First-principles data

DFT-HSE06 gives trigonal B6 P5 Sb1 in P31m, #157 a hole mass (harmonic mean over directions) of 0.346 m_e.